Computed values

r²SCAN predicts that a Zn atom (bonded to 5 O; 3.95 Å from the defect) at an O vacancy (charge 0; the missing O was bonded to 1 In and 3 Zn; nearest metals In at 1.4 Å, Zn at 1.9 Å, Zn at 2.0 Å, Zn at 2.2 Å and Zn at 3.2 Å) in amorphous In-Ga-Zn oxide (In:Ga:Zn = 2:1:3) (remark: such values missed their lab check; a learned potential made the glass) has a quadrupole coupling C_Q of ⁶⁷Zn of -30.8 MHz and a field-gradient asymmetry η of 0.51. LAK on r²SCAN geometries predicts that a Zn atom (bonded to 4 O at 1.94 to 2.04 Å) in amorphous In-Ga-Zn oxide (In:Ga:Zn = 1:3:6) (defect-free, quenched sample 5) (remark: such values missed their lab check; a learned potential made the glass; the sign means little, as η is near 1) has a quadrupole coupling C_Q of ⁶⁷Zn of -18.1 MHz.